amorphous InGaZnO4 of low density (5.53 g/cm³), O atom (of a hydroxyl; neighbours Zn at 2.12 Å (which has 4 O), In at 2.17 Å (5 O), In at 2.21 Å (6 O); H at 0.986 Å; 0.99 Å from the defect) at interstitial H (charge +1; as a hydroxyl; nearest metals In at 2.5 Å, Zn at 2.6 Å, In at 2.6 Å, Zn at 2.7 Å and Ga at 2.9 Å) | LAK with a full core hole on r2SCAN geometries (remark: such values missed their lab check; a learned potential made the glass; includes a lasting rearrangement of the glass) | shift of the onset of the O K-edge absorption (relative to the same atom without the defect): 1.73 eV | shift of the centroid of the O K-edge absorption (relative to the same atom without the defect): 1.07 eV